DFT results

We ran RPBE on cristobalite-type BPO4 and found that its static permittivity is 5.1.

We ran HSEsol on monoclinic Ca2 In1 Nb1 O6 (P2_1/c) and found that its static permittivity is 26.1. In experiments on Ca(In0.5Nb0.5)O3 (alloy, perovskite), the static permittivity is 30 (ceramic, microwave frequency).